Calculated properties

We ran HSE06 at r²SCAN's lattice on the Si_Y–Hf_Y center in bixbyite Y2O3 (charge 0, C1 symmetry, local vibrational mode: the 2nd highest of 3, mainly a stretch of O-Si) (remark: its lab check passed, but had no case like this) and found that its harmonic wavenumber is 760 cm-1. When a Zn atom (neighbours O at 1.86, 1.87 and 1.92 Å; nearest metal Zn at 2.75 Å; 2.21 Å from the defect) at an O vacancy (charge +2; the missing O was bonded to 4 Zn; nearest metals Zn at 2.2 Å, Zn at 2.2 Å, Zn at 2.3 Å, Zn at 2.6 Å and In at 2.9 Å) in amorphous In-Zn mixed oxide with a molar In-to-Zn ratio of 1:5 is calculated with HSE06 ΔSCF on r²SCAN geometries (remark: not checked against measurements; a learned potential made the glass; without the cell's charged background, about 0.2 eV higher per unit of positive charge), the core-level Zn 2p binding-energy shift (relative to its element's mean in the defect-free film) is 0.76 eV.